First-principles data

GGA-PBEsol run on CoCrMnSi in F-43m, No. 216, (1 1 0) facet, film thickness 4.0 Å (remark: doubtful) finished: E_surf = 2.59 J/m^2
GGA-PBEsol run on Ru₃Si₂Ta in P4/mmm, No. 123, (1 1 0) facet, film thickness 8.2 Å finished: E_surf = 2.41 J/m^2
GGA-PBEsol run on AlV₃ in Fm-3m, No. 225, (1 1 0) facet, film thickness 4.2 Å finished: E_surf = 2.28 J/m^2
r²SCAN+rVV10 run on Br₅Fr₄Rb in Immm, No. 71, (0 0 1) facet, film thickness 12.8 Å finished: E_surf = 0.25 J/m^2
HSE run on MgHf4N5 in I4/m, (100) surface, 10.6 Å film (remark: doubtful: it includes the strain energy of another functional's geometry) finished: E_surf = 2.26 J/m^2
rev-vdW-DF2 run on AlN₆Sc₄Y in C2/m, No. 12, (1 0 0) facet, film thickness 14.2 Å (remark: doubtful: it includes the strain energy of another functional's geometry) finished: E_surf = 2.93 J/m^2
HSE run on AuCu in Pm-3m, No. 221, (1 1 0) facet, film thickness 8.6 Å (remark: doubtful: it includes the strain energy of another functional's geometry) finished: E_surf = 1.05 J/m^2
r²SCAN run on Cu₃PdPt₂ in P4/mmm, No. 123, (1 1 0) facet, film thickness 3.9 Å finished: E_surf = 1.95 J/m^2
PET-OMat-S (machine-learned potential) run on RhRu₅Ta₆ in C2/m, No. 12, (1 0 0) facet, film thickness 12.5 Å finished: E_surf = 2.77 J/m^2
DFT-LDA run on SSc₃Se₂ in Immm, No. 71, (1 0 0) facet, film thickness 5.6 Å (remark: doubtful: it includes the strain energy of another functional's geometry) finished: E_surf = 1.11 J/m^2
HSE run on Au₂Ba₈P in C2/m, No. 12, (1 0 0) facet, film thickness 13.2 Å (remark: doubtful: it includes the strain energy of another functional's geometry) finished: E_surf = 0.21 J/m^2
r²SCAN run on Bi₂In₃Sr₂ in C2/m, No. 12, (1 0 0) facet, film thickness 11.2 Å (remark: doubtful: it includes the strain energy of another functional's geometry) finished: E_surf = 0.38 J/m^2
GGA-PBEsol run on PbCd3S4 in Cm, (010) surface, 4.2 Å film (remark: doubtful: this method may have relaxed the cell to another structure than the given one) finished: E_surf = 0.30 J/m^2
PET-OMat-S (machine-learned potential) run on CaCo₂Si₂ in I4/mmm, No. 139, (1 0 0) facet, film thickness 5.8 Å finished: E_surf = 1.71 J/m^2
MACE-MPA-0 (machine-learned potential) run on SrBiO2Br in P21/m, (010) surface, 4.2 Å film finished: E_surf = 0.42 J/m^2
BEEF-vdW run on Fe2IrRh6 in C2/m, (001) surface, 12.9 Å film (remark: doubtful: it includes the strain energy of another functional's geometry) finished: E_surf = 2.06 J/m^2
MEAM (force field) run on CoPd₅ in Cmmm, No. 65, (1 0 0) facet, film thickness 7.6 Å finished: E_surf = 1.84 J/m^2
PET-OMAD-S (machine-learned potential) run on MoW₅ in P4/mmm, No. 123, (1 1 0) facet, film thickness 6.7 Å finished: E_surf = 3.46 J/m^2
N12 run on HfSi₂Ti₂ in P4/mbm, No. 127, (1 0 1) facet, film thickness 10.5 Å (remark: doubtful: it includes the strain energy of another functional's geometry) finished: E_surf = 2.77 J/m^2
r²SCAN run on CuGaHf₄ in P4/mcc, No. 124, (1 0 1) facet, film thickness 6.1 Å finished: E_surf = 1.96 J/m^2
MS0 run on RbAuSeS2 in C2/c, (100) surface, 12.1 Å film (remark: doubtful: it includes the strain energy of another functional's geometry) finished: E_surf = 0.15 J/m^2
PET-OMAD-S (machine-learned potential) run on C₃Ta₂W in I4/mmm, No. 139, (1 1 0) facet, film thickness 8.8 Å finished: E_surf = 1.45 J/m^2
r²SCAN run on AgAuHf in P4/nmm, No. 129, (1 0 0) facet, film thickness 10.3 Å finished: E_surf = 1.67 J/m^2
HSE run on eta-Mn₃N₂, (1 1 0) facet, film thickness 7.9 Å (remark: not the ground state; doubtful: it includes the strain energy of another functional's geometry) finished: E_surf = 0.43 J/m^2